{"compound": "Cu(111) on BaWO4(001) (scheelite structure)", "method": "r2SCAN+rVV10", "equilibrium interfacial distance d0 [Å]": 2.23}
{"compound": "Pb(001) bonded to orthorhombic perovskite-type LaScO3(100)", "method": "r2SCAN+rVV10", "equilibrium interfacial distance d0 [Å]": 2.48}
{"compound": "Ni(111) bonded to Si3N4(0001) (α-silicon nitride type)", "method": "r2SCAN+rVV10", "equilibrium interfacial distance d0 [Å]": 1.49}
{"compound": "Mg(0001) bonded to β-NaFeO2-type MgSiN2(100)", "method": "r2SCAN+rVV10", "equilibrium interfacial distance d0 [Å]": 2.03}